When one Ca atom on a free-standing trigonal-prismatic (1H) WSe2 monolayer missing one Se atom from its upper face (as adsorbed, incident from above) is calculated with r2SCAN+rVV10, the q_Bader(Ca) is 1.41 e, the μ_Ca (Hirshfeld) is 0.22 μB, the total magnetization is 2 μB and the r_min(Ca–W) is 3.10 Å. When a nearest-neighbor Ca_Y–V_O pair in cubic yttria in Ia-3 (charge +1, on the Y site with 6 O at 2.28 Å, atom: Ca with 5 O at 2.22 to 2.34 Å, part of the defect) is calculated with r2SCAN, the ground-state q_Bader(Ca) is 1.54 e. We ran r2SCAN+rVV10 on one Ca atom on a free-standing trigonal-prismatic (1H) MoTe2 monolayer missing one Te atom from its upper face (adsorbed state for incidence from below) and found that its q_Bader(Ca) is 1.43 e, its μ_Ca (Hirshfeld) is 0.01 μB, its total magnetization is 2 μB and its r_min(Ca–Te) is 2.92 Å. We ran r2SCAN on Ca on Hf's site next to Sn on Hf's site in monoclinic HfO2 in P21/c (charge -2, atom: Ca with 7 O at 2.21 to 2.43 Å, part of the defect) and found that its ground-state q_Bader(Ca) is 1.57 e. When a nearest-neighbor B_Al–Ca_Al pair in wurtzite aluminum nitride in P63mc (charge -1, atom: Ca with 5 N at 2.20 to 2.77 Å, part of the defect) is calculated with r2SCAN, the ground-state q_Bader(Ca) is 1.42 e.